{"formula": "TiFeSn", "sg": "F-43m", "xc": "r2SCAN", "remark": "the magnetic order is undecided", "largest atomic moment [μB]": 2.44, "magnetisation [T]": 0.32, "size of the spin polarisation at Fermi level [%]": 13, "lead of parallel spins over the best other order [meV per magnetic atom]": 5}
{"formula": "MgNi2O4", "sg": "Imma", "xc": "r²SCAN+U", "largest atomic moment [μB]": 1.70, "magnetisation [T]": 0.00, "lead of parallel spins over the best other order [meV per magnetic atom]": -4}